Formula & Space group & System & Theory & Remark & Result \\
\hline
Ni$_{6}$Ge$_{2}$Si & P$\bar{6}$2m, #189 & - & HISS & - & density of states within about 0.2 eV of the Fermi level 0.187 states/eV per atom \\
TaPd & P4/nmm, #129 & uniaxial [100] strain of +1.6% & HISS & - & density of states within about 0.2 eV of the Fermi level 0.334 states/eV per atom; mean Fermi velocity 6.396 10⁵ m/s; energy relative to the unstrained cell 2.121 meV/atom; uniaxial stress, positive in tension 2.714 GPa \\
PdIrGe & P63mc & - & MS1 & - & density of states within about 0.2 eV of the Fermi level 0.407 states/eV per atom \\
SrCaSc2As2O2 & Pm & - & PBEsol & doubtful: it relaxed to a cell whose proportions differ from the given one's by over 8% & density of states within about 0.2 eV of the Fermi level 0.030 states/eV per atom \\
Lu3Zn2Ga & P4/mmm & - & HSEsol & - & density of states within about 0.2 eV of the Fermi level 0.468 states/eV per atom \\
LuAg$_{2}$In & Fm$\bar{3}$m, #225 & - & LDA+SOC & - & density of states within about 0.2 eV of the Fermi level 0.358 states/eV per atom; mean Fermi velocity 7.605 10⁵ m/s \\
Nb$_{4}$MoAl & P4/mmm, #123 & - & PBEsol & - & density of states within about 0.2 eV of the Fermi level 0.578 states/eV per atom; shear modulus (Hill average) 66.23 GPa; Young's modulus (Hill average) 177.8 GPa; elastic constant C11 284.4 GPa; elastic constant C12 149.8 GPa; elastic constant C13 132.1 GPa \\
ScCdGa & P$\bar{6}$m2, #187 & - & LDA (VWN) & - & density of states within about 0.2 eV of the Fermi level 0.682 states/eV per atom; mean Fermi velocity 4.525 10⁵ m/s \\
CrB-type VB & Cmcm & - & LDA & - & density of states within about 0.2 eV of the Fermi level 0.302 states/eV per atom; mean Fermi velocity 4.085 10⁵ m/s \\
MnCuZn$_{6}$ & P4/mmm, #123 & (001) in-plane biaxial strain of +2%, no out-of-plane cell relaxation & r2SCAN+rVV10 & - & density of states within about 0.2 eV of the Fermi level 0.264 states/eV per atom; spin polarisation near the Fermi level -25.52 %; largest spin moment on one atom 3.732 μB; energy relative to the unstrained cell 7.401 meV/atom; mean in-plane stress, positive in tension 4.171 GPa \\
Li$_{5}$In$_{4}$ & P$\bar{3}$m1, #164 & - & AM05 & - & density of states within about 0.2 eV of the Fermi level 0.168 states/eV per atom \\
VCuNi & P$\bar{6}$m2, #187 & using the VPtNi cell parameters & PBEsol & - & density of states within about 0.2 eV of the Fermi level 0.990 states/eV per atom; mean Fermi velocity 2.665 10⁵ m/s \\